Calculated properties

crystal, symmetry, system, functional, work function [eV]
NiCuIn, P3m1, "(11-20) surface, 6.5 Å film", LDA, 4.77